First-principles data

the reaction Al(CH3)ClF* → Al(CH3)F* + Cl* on Al/Ru-terminated RuAl(110); harmonic transition-state theory on optB88-vdW//rev-vdW-DF2 (remark: the same calculation in rev-vdW-DF2 missed its lab check on barriers); log10(k1/s⁻¹), forward step, T = 200 °C 11.3; log10(k1/s⁻¹), forward step, T = 300 °C 11.6; log10(k1/s⁻¹), forward step, T = 400 °C 11.7; log10 of the site-normalized backward rate constant in s⁻¹ at unit coverages, 300 °C 12.7; reactive sticking coefficient at 300 °C (log10) 0.0